Simulation summary

Formula & Symmetry & Method & Result \\
\hline
YCoSn & Pnma & DFT (r2SCAN) & mean net atomic charge of Y from Bader analysis 1.59 e; mean net atomic charge of Co from Bader analysis -0.60 e; mean net atomic charge of Sn from Bader analysis -0.99 e \\
monoclinic Hf2Rh3Zn2 intermetallic & C2/m & DFT (r2SCAN) & mean net atomic charge of Hf from Bader analysis 1.71 e; mean net atomic charge of Rh from Bader analysis -1.16 e; mean net atomic charge of Zn from Bader analysis 0.04 e \\
orthorhombic YIn4 intermetallic & Imma & DFT (r2SCAN) & mean net atomic charge of Y from Bader analysis 1.50 e; mean net atomic charge of In from Bader analysis -0.37 e \\
cubic ScCoCuIn intermetallic & F-43m & DFT (r2SCAN) & mean net atomic charge of Sc from Bader analysis 1.48 e; mean net atomic charge of Co from Bader analysis -0.61 e; mean net atomic charge of Cu from Bader analysis -0.69 e; mean net atomic charge of In from Bader analysis -0.19 e \\
monoclinic manganese gallium oxide Mn3Ga2O8 & C2/m & r²SCAN+U & mean net atomic charge of Mn from Bader analysis 1.90 e; mean net atomic charge of Ga from Bader analysis 1.99 e; mean net atomic charge of O from Bader analysis -1.21 e \\
hexagonal BaGeSb & P-6m2 & r²SCAN+rVV10 & mean net atomic charge of Ba from Bader analysis 1.29 e; mean net atomic charge of Ge from Bader analysis -0.58 e; mean net atomic charge of Sb from Bader analysis -0.71 e \\
monoclinic CaCoZn intermetallic & Cm & DFT (r2SCAN) & mean net atomic charge of Ca from Bader analysis 1.28 e; mean net atomic charge of Co from Bader analysis -0.70 e; mean net atomic charge of Zn from Bader analysis -0.57 e \\
orthorhombic strontium calcium tin nitride SrCaSnN & Cmcm & DFT (r2SCAN) & mean net atomic charge of Sr from Bader analysis 1.35 e; mean net atomic charge of Ca from Bader analysis 1.39 e; mean net atomic charge of Sn from Bader analysis -0.74 e; mean net atomic charge of N from Bader analysis -2.00 e \\
orthorhombic titanium tin hydride Ti3SnH2 & Ama2 & DFT (r2SCAN) & mean net atomic charge of Ti from Bader analysis 1.01 e; mean net atomic charge of Sn from Bader analysis -1.46 e; mean net atomic charge of H from Bader analysis -0.78 e \\
monoclinic Ba3In2(AsO4)4 & P2_1/c & DFT (r2SCAN) & mean net atomic charge of Ba from Bader analysis 1.68 e; mean net atomic charge of In from Bader analysis 2.07 e; mean net atomic charge of As from Bader analysis 2.80 e; mean net atomic charge of O from Bader analysis -1.28 e \\
monoclinic C10H10N12NiO2 & P2_1/c & r²SCAN+rVV10 & mean net atomic charge of Ni from Bader analysis 1.30 e; mean net atomic charge of C from Bader analysis 0.67 e; mean net atomic charge of O from Bader analysis -1.25 e; mean net atomic charge of N from Bader analysis -0.73 e; mean net atomic charge of H from Bader analysis 0.32 e \\
tetragonal cobalt manganese iron sulfide CoMnFeS4 & P4_122 & DFT (r2SCAN) & mean net atomic charge of Co from Bader analysis 0.87 e; mean net atomic charge of Mn from Bader analysis 1.32 e; mean net atomic charge of Fe from Bader analysis 1.25 e; mean net atomic charge of S from Bader analysis -0.86 e \\
monoclinic rubidium strontium thorium sulfide Rb2SrThS4 & P2/m & r²SCAN+rVV10 & mean net atomic charge of Rb from Bader analysis 0.80 e; mean net atomic charge of Sr from Bader analysis 1.52 e; mean net atomic charge of Th from Bader analysis 2.37 e; mean net atomic charge of S from Bader analysis -1.37 e \\
monoclinic sodium plutonium tin telluride Na2PuSnTe4 & P2/m & r²SCAN+rVV10 & mean net atomic charge of Na from Bader analysis 0.85 e; mean net atomic charge of Pu from Bader analysis 1.60 e; mean net atomic charge of Sn from Bader analysis 0.83 e; mean net atomic charge of Te from Bader analysis -1.03 e \\
trigonal strontium bismuth iron oxide Sr3BiFe2O9 & P-3m1 & r²SCAN+U & mean net atomic charge of Sr from Bader analysis 1.64 e; mean net atomic charge of Bi from Bader analysis 2.60 e; mean net atomic charge of Fe from Bader analysis 1.97 e; mean net atomic charge of O from Bader analysis -1.27 e \\
hexagonal ordered Mg0.5Zn0.5Au & P6_3/mmc & DFT (r2SCAN) & mean net atomic charge of Mg from Bader analysis 1.63 e; mean net atomic charge of Au from Bader analysis -1.05 e; mean net atomic charge of Zn from Bader analysis 0.48 e \\
trigonal TlTiSbO6 & P312 & DFT (r2SCAN) & mean net atomic charge of Tl from Bader analysis 1.77 e; mean net atomic charge of Ti from Bader analysis 2.36 e; mean net atomic charge of Sb from Bader analysis 3.07 e; mean net atomic charge of O from Bader analysis -1.20 e \\
orthorhombic copper germanide Cu3Ge & Imm2 & DFT (r2SCAN) & mean net atomic charge of Cu from Bader analysis 0.02 e; mean net atomic charge of Ge from Bader analysis -0.06 e \\
NaTl2AgI4 & P2/m & r²SCAN+rVV10 & mean net atomic charge of Na from Bader analysis 0.86 e; mean net atomic charge of Tl from Bader analysis 0.58 e; mean net atomic charge of Ag from Bader analysis 0.42 e; mean net atomic charge of I from Bader analysis -0.61 e \\
Sc2Ag12Al7 & P-3 & DFT (r2SCAN) & mean net atomic charge of Sc from Bader analysis 1.44 e; mean net atomic charge of Ag from Bader analysis -0.68 e; mean net atomic charge of Al from Bader analysis 0.75 e \\
hexagonal BaAg3Ga2 intermetallic & P6/mmm & DFT (r2SCAN) & mean net atomic charge of Ba from Bader analysis 1.23 e; mean net atomic charge of Ag from Bader analysis -0.43 e; mean net atomic charge of Ga from Bader analysis 0.03 e \\
rhombohedral Bi6SeO12 & R-3 & DFT (r2SCAN) & mean net atomic charge of Bi from Bader analysis 1.96 e; mean net atomic charge of Se from Bader analysis 2.83 e; mean net atomic charge of O from Bader analysis -1.21 e \\
CsInNpCl6 & P312 & r²SCAN+U & mean net atomic charge of Cs from Bader analysis 0.91 e; mean net atomic charge of In from Bader analysis 0.84 e; mean net atomic charge of Np from Bader analysis 2.36 e; mean net atomic charge of Cl from Bader analysis -0.68 e \\
La4N2Te2Se & C2/m & r²SCAN+rVV10 & mean net atomic charge of La from Bader analysis 1.80 e; mean net atomic charge of N from Bader analysis -1.67 e; mean net atomic charge of Te from Bader analysis -1.28 e; mean net atomic charge of Se from Bader analysis -1.29 e \\
tetragonal yttrium copper aluminum silicide Y2Cu4AlSi3 & P-4m2 & DFT (r2SCAN) & mean net atomic charge of Y from Bader analysis 1.71 e; mean net atomic charge of Cu from Bader analysis -0.82 e; mean net atomic charge of Al from Bader analysis 1.56 e; mean net atomic charge of Si from Bader analysis -0.56 e \\
monoclinic calcium platinum scandium oxide Ca2PtScO6 & P2_1/c & DFT (r2SCAN) & mean net atomic charge of Ca from Bader analysis 1.61 e; mean net atomic charge of Pt from Bader analysis 1.82 e; mean net atomic charge of Sc from Bader analysis 2.08 e; mean net atomic charge of O from Bader analysis -1.18 e \\
tetragonal La2ZnSn intermetallic & P4/mmm & DFT (r2SCAN) & mean net atomic charge of La from Bader analysis 1.20 e; mean net atomic charge of Zn from Bader analysis -0.88 e; mean net atomic charge of Sn from Bader analysis -1.52 e \\
K2AcSbTe4 & P2/m & r²SCAN+rVV10 & mean net atomic charge of K from Bader analysis 0.79 e; mean net atomic charge of Ac from Bader analysis 1.90 e; mean net atomic charge of Sb from Bader analysis 0.75 e; mean net atomic charge of Te from Bader analysis -1.06 e \\
Sr2IrPdN & P4/mmm & DFT (r2SCAN) & mean net atomic charge of Sr from Bader analysis 1.39 e; mean net atomic charge of Ir from Bader analysis -0.28 e; mean net atomic charge of Pd from Bader analysis -1.19 e; mean net atomic charge of N from Bader analysis -1.32 e \\
tetragonal Sc4IrGa3 intermetallic & P4/mmm & DFT (r2SCAN) & mean net atomic charge of Sc from Bader analysis 1.46 e; mean net atomic charge of Ir from Bader analysis -1.95 e; mean net atomic charge of Ga from Bader analysis -1.30 e \\
rhombohedral nickel iridium telluride NiIrTe6 & R-3 & DFT (r2SCAN) & mean net atomic charge of Ni from Bader analysis 0.07 e; mean net atomic charge of Ir from Bader analysis -0.43 e; mean net atomic charge of Te from Bader analysis 0.06 e \\
trigonal TaMo3Fe8 intermetallic & P3m1 & DFT (r2SCAN) & mean net atomic charge of Ta from Bader analysis 0.99 e; mean net atomic charge of Mo from Bader analysis 0.25 e; mean net atomic charge of Fe from Bader analysis -0.22 e \\